Computed values

compound & symmetry & method & calculated energy gap including spin-orbit interaction [eV] \\
\hline
YAgPb & P-62m, No. 189 & hybrid DFT (HSE06) & 0.00 \\
Y3SbAs2 & Immm, No. 71 & r2SCAN+rVV10 & 0.00 \\
YRuRhSn & F-43m & DFT (r2SCAN) & 0.00 \\
ordered Ta0.5Nb0.5S2 & P-6m2, No. 187 & r2SCAN+rVV10 & 0.00 \\
Ba2MnSbSe5 & Cmc2_1, No. 36 & r2SCAN+rVV10 & 0.00 \\
Ca3Pd9B2Bi & P-3m1, No. 164 & DFT (r2SCAN) & 0.00 \\
Ta12W & R-3m, No. 166 & DFT (r2SCAN) & 0.00 \\
VWRuPt & Pmmm, No. 47 & DFT (r2SCAN) & 0.00 \\
Mn3PdPt4 & Cmmm & DFT (r2SCAN) & 0.00 \\
Sr8Pd2Pt & C2/m & DFT (r2SCAN) & 0.00 \\
Pt3Sn2Bi & Cmcm, No. 63 & DFT (r2SCAN) & 0.00 \\
Cu15AuAl4 & P4/mmm, No. 123 & DFT (r2SCAN) & 0.00 \\